Compound, Space group, System, Method, Remark, Result
AgSn4Sb5, I4/mmm, -, r²SCAN, -, volume 27.8 Å³ per atom
Hf2TaC2N, "P3m1, #156", "(11-20) slab, d_slab = 4.8 Å", PBEsol, -, density of states within about 0.2 eV of the Fermi level 0.495 states/eV per atom
Hf2Nb2CN2, "Imm2, #44", "(1 0 0) slab, d_slab = 4.4 Å", r²SCAN, -, density of states within about 0.2 eV of the Fermi level 0.414 states/eV per atom
GdTlTe2, "R-3m, #166", -, HSE06, -, largest spin moment on one atom 6.886 μB
C15 ScIr2, -, "point defect V_Ir[0], 24-atom supercell, Ir-rich conditions", LDA, doubtful: it includes the strain energy of another functional's geometry, defect formation energy 2.72 eV
TaMo7, "R-3m, #166", "point defect W_Mo (site 2 of 4), substituted fraction x = 1/28", TM, -, density of states within about 0.4 eV of the Fermi level 0.525 states/eV per atom
Mg2PdSn2, "I41/amd, #141", "(0 0 1) slab, d_slab = 19.6 Å", PET-OMAD-S (machine-learned potential), -, surface energy 0.69 J/m²
Ta3V3Rh2, "R32, #155", "(10-10) slab, d_slab = 4.0 Å", HSE06, -, calculated band gap 0.00 eV
Ba2AgGa4Ge3, P-4m2, "neutral Ga vacancy (site 1 of 3), 30-atom cell, from the pure elements", PBEsol, -, defect formation energy 0.27 eV
Na3B20, "P2/m, #10", "point defect F_B (site 2 of 6), substituted fraction x = 1/40", PBEsol, -, density of states within about 0.4 eV of the Fermi level 0.088 states/eV per atom
Y2AuZn, "P4/mmm, #123", "point defect Au_Zn[0], 32 atoms/cell", PBEsol, -, density of states within about 0.4 eV of the Fermi level 0.729 states/eV per atom
MoCrMnAl, "F-43m, #216", -, LDA, -, net moment 0.47 μB per atom
NbVIr6, "P-6m2, #187", -, PBEsol, -, longitudinal speed of sound in a polycrystal 5.720 km/s; transverse speed of sound in a polycrystal 3.287 km/s; elastic Debye temperature 449.5 K
HfPt8, "I4/mmm, #139", "(1 0 0) slab, d_slab = 4.2 Å", r²SCAN, -, mean distance to the nearest neighbour 2.691 Å; distance between the film's outermost nuclei 2.714 Å; shortest distance between two atoms 2.546 Å
Mg3Cd3S4Te2, "P3m1, #156", "point defect As_Te (next to 3 Cd and 1 Mg), substituted fraction x = 1/8", r²SCAN, -, lattice constant a 4.219 Å; lattice constant c 20.96 Å; mean distance from the doped site to its 4 nearest neighbours 2.581 Å; change in volume per atom -1.211 %
Ti4InSbN2, "P-6m2, #187", -, MACE-MPA-0 (machine-learned potential), -, lowest optical phonon at the zone centre (negative if imaginary) 66.70 cm⁻¹
In5GaAs2Sb4, "Cm, #8", "point defect Ti_In (site 2 of 5), substituted fraction x = 1/15", AM05, "doubtful: the moment doesn't fit the electron count, so bands are partly filled on this k-mesh", net spin moment of the cell 0.834 μB; largest spin moment on one atom 0.766 μB
Sc4PtAu2Zn, "R-3m, #166", "point defect Ni_Pt, substituted fraction x = 1/4", LDA, doubtful: it includes the strain energy of another functional's geometry, substitution energy 1.68 eV
Hf2FeCu, "Fm-3m, #225", "(1 1 0) slab, d_slab = 8.9 Å", PBEsol, -, surface energy 1.92 J/m²
In2Al5As6Sb, Cm, -, DD-r²SCANH, -, calculated widest gap near the Fermi level 1.966 eV; calculated gap between filled and empty levels 1.966 eV
Sn4S4Se3Te, "Pm, #6", "point defect Li_i[0], 24-atom cell, μi = μi(pure element)", PET-MAD-S 1.6 (machine-learned potential), doubtful: it includes the strain energy of another functional's geometry, defect formation energy -2.03 eV
Ti3RhZn2, "P4mm, #99", "(1 1 0) slab, d_slab = 8.8 Å", HSE06, -, work function 4.63 eV
Y8CuSe7, "I4/mmm, #139", -, TM, -, density of states within about 0.4 eV of the Fermi level 0.470 states/eV per atom
MgZnSn3O8, "Cm, #8", "point defect V_Sn[0] (site 1 of 2), 26-atom cell, μi = μi(pure element)", WC, doubtful: it includes the strain energy of another functional's geometry, defect formation energy 10.25 eV